First-principles data

HSE06, as a correction to r2SCAN+rVV10 gives a (110)-oriented half-Heusler NbCoSn surface an ionization potential from the HSE06 hybrid functional of 4.97 eV and a depth of the HSE06 conduction band minimum below the vacuum level of 3.52 eV.
HSE06, as a correction to r2SCAN+rVV10 gives a (001)-oriented ordered Hg0.75Zn0.25Te surface in I-42m, No. 121 an ionization potential from the HSE06 hybrid functional of 5.10 eV and an electron affinity χ of the lowest-energy surface calculated with HSE06 of 4.51 eV.